Calculated properties

At the r²SCAN+rVV10 level, HfPtS₂Se₂ [Cm] (in the unit cell of HfSnS₂Se₂) shows a calculated band-gap energy of 0.7 eV.

At the GW (G0W0 from r²SCAN) level, KLiCd₃O₄ [Cm] (in the unit cell of KLiZn₃O₄) shows a calculated band-gap energy of 2.1 eV.

According to DFT-HSE06, Co₄Pt₅Cu [P4/mmm] has a calculated band-gap energy of 0.0 eV.

At the evGW@r²SCAN level, zinc diiodide [R3̄m] shows a calculated band-gap energy of 3.6 eV. Experimentally, ZnI2 (I41/acd) has a band gap of 4.75 eV.